First-principles data

NbB2 (P6/mmm), palladium diffusion via vacancies, on the Nb sublattice, in a pair with one Nb vacancy | RPBE on r2SCAN geometries (remark: not checked against measurements; an upper bound; activation energies built on it missed their lab check) | migration energy in the (001) plane: 4.83 eV | upper bound on the migration barrier for three-dimensional diffusion: 7.53 eV | highest saddle-point energy for solute jumps, relative to the most stable solute–vacancy pair: 0.64 eV
reaction N2H4* → 2 NH2* on Ru(0001) precovered with 1.3 chd per nm², 1.59 nm² cell, chd: 1,3-cyclohexadiene | r2SCAN+rVV10//rev-vdW-DF2 (remark: the same calculation in rev-vdW-DF2 missed its lab check on clean surfaces' barriers; the search may have missed a lower arrangement of the layer) | intrinsic activation energy of the surface step, from the adsorbed reactant: 0.53 eV | reverse activation energy relative to the separately adsorbed products: 2.41 eV
interstitial F atom in the subsurface layers of the Co/Si-terminated CoSi2(110) slab, F: 1.2 at./nm², strongest-binding site 2.15–4.3 Å deep | r2SCAN+rVV10 on rescaled rev-vdW-DF2 geometries (remark: the same calculation in rev-vdW-DF2 missed its lab check on pure metals) | E_abs of F (gas ref. HF − 0.5 H2, exothermic negative): 2.53 eV | energy with respect to surface-adsorbed F: 3.83 eV
OH-covered monoclinic HfO2(-111) (2.3 terminal OH nm⁻², 2.3 bridging OH nm⁻²), band of the O-H stretch of hydrogen-bonded OH bonded to two Hf (the higher in wavenumber of 2 such; one mode per cell) at the reacting site before the step O-H* + O-MoO2Cl* → (O)2MoO2* + HCl (earlier: MoO2Cl2 binds at O-H and loses Cl as HCl), slab model with a cell area of 1.3 nm² | GGA-PBEsol (remark: not checked against measurements; other bonds also changed, which the equation doesn't show) | absolute IR intensity A per cell (E-field perpendicular to the surface): 26 km/mol
an In vacancy near the interface of Al2O3 on cation-terminated In0.5Ga0.5As(001), 3.3 Å into the In0.5Ga0.5As from interface 2, the lower cation-terminated (001) face of In0.5Ga0.5As against Al2O3, at a site bonded to 4 As | HISS (remark: one site in one model; a metastable level in HSE06; the defect moves or rebonds away from this site; includes a wider rearrangement of the stack; the same calculation in HSE06 missed its lab check) | ε(+1/0) − E_VBM, In0.5Ga0.5As: 0.55 eV
MgZn3Se4 (P-43m), Sb on Se's site, an ordered alloy | HSE (remark: not checked against measurements) | ZPL (e⁻ capture at q = 0): 1.33 eV | lattice relaxation energy for electron capture by the 0 charge state: 0.48 eV | ⟨ħω⟩ (e⁻ capture, initial q = 0): 27 meV | lower-bound Huang-Rhys factor for capture of an electron by the defect with charge 0: 18.1 | classical electron capture barrier ΔEb (initial charge 0): 0.37 eV | PL band maximum ħω_max for radiative capture of a CBM electron in charge state 0: 0.85 eV
nitrogen vacancy near the Si4O5N2/Si(001) interface, d = 3.0 Å from interface 2 into a-Si4O5N2, local coordination 3 × Si | TASK (remark: one site in one model; the defect moves or rebonds away from this site; its rebonding leaves an atom further out short of a bond; the same calculation in HSE06 missed its lab check) | +1/0 trap level above the silicon valence band edge: 0.07 eV | 0/-1 trap level above the silicon valence band edge: 0.38 eV
reaction Cu(P(CH3)3)(acac)* → Cu(P(CH3)3)* + acac* on Al-terminated θ-CuAl2(001) precovered with 15.9 Al per nm², 1.83 nm² cell, acac: acetylacetonate | rev-vdW-DF2 (remark: this method missed its lab check on clean surfaces' barriers; an adsorbed state may be short-lived; the saddle has no imaginary mode on a rigid slab) | intrinsic activation energy of the surface step, from the adsorbed reactant: 0.04 eV
β-Si3N4(0001) with 6.0 NH2 and 6.0 NH per nm², band of the symmetric Mo-Cl stretch of Cl bonded to Mo (one mode per cell) at the reacting site after the step N-H* + MoCl5 → N-MoCl4* + HCl, 1.5 nm² cell | GGA-PBEsol (remark: not checked against measurements; other bonds also changed, which the equation doesn't show; the product may have lower forms; less sure, as it couples to atoms that were held) | absolute IR intensity A per cell (E-field perpendicular to the surface): 2.8 km/mol
wurtzite AlN (P63mc), S on N's site next to a vacancy of Al, charge +1, spin 3/2, about Cs symmetry, nucleus: Al with 4 N at 1.88 to 1.89 Å, 1.88 Å from the atom with the most spin, mean of 2 alike, the lower in isotropic coupling's size of 2 such | DD-PBE0 on HSE06 geometries (remark: the ground state is unsure) | aluminum-27 nuclear quadrupole coupling eQV_zz/h: 3.96 MHz | atomic spin population (Voronoi partitioning): 0.001 electrons
bare (110)-oriented tungsten surface, C atom (bonded to 2 H, C and Al, and to W of the surface; C-C 1.52 Å, C-Al 2.16 Å, C-surface W 2.44 Å) of intact adsorbed AlEt3, coverage = 0.88/nm2 | r2SCAN on r2SCAN+rVV10 geometries (remark: at best metastable, as a reacted form is lower) | ground-state q_Bader(C): -0.56 e | atoms-in-molecules (AIM) charge on C with the core vacancy present and its charge counted: -1.27 e | gain in QTAIM electron population of the adsorbate due to the core hole (exaggerates the charge transfer): 0.57
interstitial K in amorphous Ta75Si25, atom relaxed after insertion at the largest voids, unweighted mean over sites | r²SCAN (remark: this method missed its lab check; a learned potential made the glass; single hops understate the barrier to diffusion) | activation energy of the lowest-barrier elementary jump: 1.68 eV | solution energy at the saddle point of the lowest-barrier hop, relative to bulk K: 7.99 eV
amorphous SiO2 surface model (OH coverage = 4.1 nm⁻²), band of the skeletal bend at Si bonded to C, two N and O (mixed with the skeletal bend at N bonded to two C and Si; 2 modes per cell) at the reacting site after the step O-H* + SiMe2(NMe2)2 → O-SiMe(NMe2)2* + CH4, slab model with a cell area of 1.5 nm² | r2SCAN+rVV10 (remark: such values missed their lab check in r2SCAN+rVV10; one small patch, and a learned potential made the glass; the product may have lower forms) | intensity-weighted band center in the harmonic approximation: 434 cm-1 | harmonic frequency of the deuterated isotopologue (D replacing H): 394 cm-1
reaction IrCp(CO)2* + O* → Ir(CO)2* + cyclo[CH(O)CHCHCHCH]* on Ir(111) precovered with 5.0 O per nm², periodic surface cell of 1.61 square nanometres | r2SCAN+rVV10//rev-vdW-DF2 (remark: the same calculation in rev-vdW-DF2 missed its lab check on clean surfaces' barriers; an adsorbate's ring lies on the surface, and has nearly left its metal; the barrier may be too low, as DFT didn't follow the whole path; DFT didn't follow the whole path) | activation barrier from reactants adsorbed at infinite separation: 1.51 eV
SiH2I* on Si-terminated tetragonal WSi2(112) with O* preadsorbed at 12.9 nm⁻², periodic surface cell of 1.24 square nanometres | rev-vdW-DF2 (remark: the surface itself rearranges; may include a further rebuilding of the surface) | shortest adsorbate-surface Si-Si bond length: 2.38 angstrom | minimum bond length from adsorbed-species iodine to surface silicon: 2.82 angstrom | adsorbate Si–H bond length: 1.49 angstrom | adsorbate Si–I bond length: 2.53 angstrom
Ta2N (P-3m1), freestanding [10-10]-oriented nanowire, 0.82 nm in diameter,, 21 atoms/cell, cell formula Ta14N7 | r²SCAN (remark: magnetic here, unlike the bulk, perhaps spuriously) | average bond length change upon relaxation from the ideal cut: -3.4 % | greatest width of the nanowire between atomic centres: 7.4 angstrom